At the r2SCAN level, Ta3Pt5 in P4/mmm shows an unscreened Drude ħω_p of 3.33 eV, a lowest principal unscreened plasma frequency of 2.70 eV, a lowest bulk plasmon energy of 15.17 eV, a solar absorptivity of the opaque material of 51 %, a fraction of daylight transmitted by a 10-nm-thick film of 22 % and a hyperbolic bandwidth of 0.00 eV.

According to r2SCAN, AgZn2Ga in Imm2 has a hyperbolic bandwidth of 0.00 eV and an average interband contribution to Im(ε) in the 800–2500 nm range of 68.